At the rev-vdW-DF2 level, CHCHO* dissociation into HCO* and CH* on Ir(100) (remark: not checked against measurements) shows a ΔE_rxn (species adsorbed separately) of -0.62 eV.

According to r2SCAN, a CuGaP2Se6 monolayer isostructural with monolayer CuInP2S6 (nonpolar reference, fully relaxed) (remark: not checked against measurements) has a relative energy with respect to the polar structure of 123.19 meV per 10-atom cell.